DFT results

| compound | symmetry | system | method | remark | electronic DOS in a window of about ±0.2 eV centered on the Fermi energy [states/eV per atom] |
|---|---|---|---|---|---|
| CuTlF3 | I4/mcm | (100)-oriented surface, d_slab = 8.9 Å | LDA | - | 0.261 |
| AlAg2Ti | - | (110) slab, about 8 Å thick, with niobium in place of the outermost titanium | HSE06 | - | 0.590 |
| In5AgNi2Pd2 | P3m1 | (11-20)-oriented surface, d_slab = 8.8 Å | r2SCAN | - | 0.533 |
| InCu2IrSc4 | R-3m | (11-20)-oriented surface, d_slab = 4.6 Å | r2SCAN | - | 0.885 |
| Sn4Au4Cu3In | C2/m | (100)-oriented surface, d_slab = 19.9 Å | HSE06 | - | 0.274 |
| Zn5Cu4Ba2 | C2/m | (001)-oriented surface, d_slab = 18.7 Å | r²SCAN+SOC | - | 0.476 |
| Bi3SbTe2 | C2/c | (010)-oriented surface, d_slab = 13.9 Å | PBEsol | - | 0.496 |
| RhNi3 | Pm-3m | (111) surface, 8.2 Å film | LDA | doubtful | 1.911 |
| Ti4MoBi | C2/m | - | LDA | - | 0.729 |
| Zn3Ti | P63/mmc | (0001)-oriented surface, d_slab = 4.3 Å | HSE06 | - | 0.452 |
| tantalum (Ta) | Im-3m | (001)-oriented surface, d_slab = 8.2 Å | PBEsol | - | 0.807 |
| Cu4Pt | I4/m | (001)-oriented surface, d_slab = 7.4 Å | r2SCAN | - | 0.320 |
| hexagonal vanadium diboride | - | (10-11)-oriented surface, d_slab = 15.6 Å | PBEsol | - | 0.371 |
| InZn2Sr | R3m | (11-20)-oriented surface, d_slab = 8.8 Å | HSE06 | doubtful | 0.477 |
| ScLa4 | - | (110) slab, ~8 Å thick ({100} of the parent cubic lattice) | PBEsol | - | 1.771 |
| Nb11Hf | Cmmm | (010)-oriented surface, d_slab = 20.9 Å | HSE12s | - | 1.169 |